First-principles data

Calculations on the (001) surface of Zr3GaO (space group Cmcm) (ending in ZrGa over Zr and, on the other side, ending in Zr over O) with r2SCAN yield an avg. surface energy γs of 2.02 J/m2 and a mean surface stress (fxx + fyy)/2 (tension positive) of 3.2 N/m.
With r2SCAN, we obtain for a (101)-oriented Zr2FePdBi2 surface (space group I-42d) (ZrBi-terminated, with Pd beneath and, on the other side, Pd-terminated, with ZrBi beneath) an avg. surface energy γs of 1.43 J/m2 and a mean surface stress (fxx + fyy)/2 (tension positive) of 1.0 N/m.